Calculated properties

DFT (r2SCAN) predicts that VRh4Pt3 [I4/mmm, no. 139] has a PDOS(E_F) of vanadium 3d orbitals per eV per atom of V of 0.39, a PDOS(E_F) of rhodium 4d orbitals per eV per atom of Rh of 0.80 and a PDOS(E_F) of platinum 5d orbitals per eV per atom of Pt of 0.48.
DFT (r2SCAN) predicts that MnNi2Ir [I-4m2, no. 119] has a PDOS(E_F) of manganese 3d orbitals per eV per atom of Mn of 0.39, a PDOS(E_F) of nickel 3d orbitals per eV per atom of Ni of 0.75 and a PDOS(E_F) of iridium 5d orbitals per eV per atom of Ir of 0.70.
DFT (r2SCAN) gives Ca2YGaO [P4/mmm, no. 123] a PDOS(E_F) of calcium 3d orbitals per eV per atom of Ca of 0.092, a PDOS(E_F) of yttrium 4d orbitals per eV per atom of Y of 0.17, a PDOS(E_F) of gallium 4s orbitals per eV per atom of Ga of 0.002, a PDOS(E_F) of gallium 4p orbitals per eV per atom of Ga of 0.050 and a PDOS(E_F) of oxygen 2p orbitals per eV per atom of O of 0.001.
DFT (r2SCAN) predicts that CrMnFeSb [F-43m] has a PDOS(E_F) of chromium 3d orbitals per eV per atom of Cr of 0.36, a PDOS(E_F) of manganese 3d orbitals per eV per atom of Mn of 0.034, a PDOS(E_F) of iron 3d orbitals per eV per atom of Fe of 0.54, a PDOS(E_F) of antimony 5s orbitals per eV per atom of Sb of 0.018 and a PDOS(E_F) of antimony 5p orbitals per eV per atom of Sb of 0.078.
DFT (r2SCAN) predicts that Np2Mo3Si4 [P21/c, no. 14] has a PDOS(E_F) of neptunium 6d orbitals per eV per atom of Np of 0.23, a PDOS(E_F) of neptunium 5f orbitals per eV per atom of Np of 0.67, a PDOS(E_F) of molybdenum 4d orbitals per eV per atom of Mo of 0.86 and a PDOS(E_F) of silicon 3p orbitals per eV per atom of Si of 0.094.
DFT (r2SCAN) predicts that Y4AlSi4 [C2/m] has a PDOS(E_F) of yttrium 4d orbitals per eV per atom of Y of 0.67, a PDOS(E_F) of aluminum 3p orbitals per eV per atom of Al of 0.13 and a PDOS(E_F) of silicon 3p orbitals per eV per atom of Si of 0.20.
r2SCAN+U predicts that Ni2GaO4 [Fd-3m, no. 227] has a PDOS(E_F) of nickel 3d orbitals per eV per atom of Ni of 0.38, a PDOS(E_F) of gallium 4s orbitals per eV per atom of Ga of 0.002, a PDOS(E_F) of gallium 4p orbitals per eV per atom of Ga of 0.009 and a PDOS(E_F) of oxygen 2p orbitals per eV per atom of O of 0.47.
DFT (r2SCAN) gives La2Ru3Sn5 [Ibam, no. 72] a PDOS(E_F) of lanthanum 5d orbitals per eV per atom of La of 0.20, a PDOS(E_F) of lanthanum 4f orbitals per eV per atom of La of 0.036, a PDOS(E_F) of ruthenium 4d orbitals per eV per atom of Ru of 0.31, a PDOS(E_F) of tin 5s orbitals per eV per atom of Sn of 0.012 and a PDOS(E_F) of tin 5p orbitals per eV per atom of Sn of 0.12.